Within DFT-PBEsol, copper diffusion along the CSL heterointerface of Ru(0001) and N-terminated TiN(111) (matched at 16:13 surface cells, rotated by 13.9°, TiN strained by 0.3% and 0.3%) (remark: the same calculation in r2SCAN missed its lab check; an idealized interface; not relaxed in its magnetic state) is found to have a relative stability of the Cu_Ru–V_Ru pair (energy above the most stable Cu state there) of 0.98 eV.